optB88-vdW//rev-vdW-DF2 gives CH2CCH2 adsorbed on Mo(111) (remark: the same calculation in rev-vdW-DF2 missed its lab check on binding energies) a Gibbs adsorption energy within the harmonic approximation at 200 °C and 10 Pa of -1.29 eV, a Gibbs adsorption energy within the harmonic approximation at 300 °C and 10 Pa of -1.02 eV and a Gibbs adsorption energy within the harmonic approximation at 400 °C and 10 Pa of -0.76 eV. r2SCAN+rVV10//rev-vdW-DF2 gives CH2CO/Ir(211) (remark: the same calculation in rev-vdW-DF2 missed its lab check on binding energies) a Gibbs adsorption energy within the harmonic approximation at 200 °C and 10 Pa of -1.18 eV, a Gibbs adsorption energy within the harmonic approximation at 300 °C and 10 Pa of -0.93 eV and a Gibbs adsorption energy within the harmonic approximation at 400 °C and 10 Pa of -0.68 eV. r2SCAN+rVV10//rev-vdW-DF2 gives POF3/Ru(0001) (remark: the same calculation in rev-vdW-DF2 missed its lab check on binding energies; some starts fell apart, so it may be short-lived) a Gibbs adsorption energy within the harmonic approximation at 200 °C and 10 Pa of 0.15 eV, a Gibbs adsorption energy within the harmonic approximation at 300 °C and 10 Pa of 0.40 eV and a Gibbs adsorption energy within the harmonic approximation at 400 °C and 10 Pa of 0.64 eV. rev-vdW-DF2 gives SiCl3N(CH3)2/MoSi2(110) (tetragonal phase, Mo/Si-terminated) (remark: this method missed its lab check on binding energies) a Gibbs adsorption energy within the harmonic approximation at 200 °C and 10 Pa of -0.29 eV, a Gibbs adsorption energy within the harmonic approximation at 300 °C and 10 Pa of 0.00 eV and a Gibbs adsorption energy within the harmonic approximation at 400 °C and 10 Pa of 0.28 eV.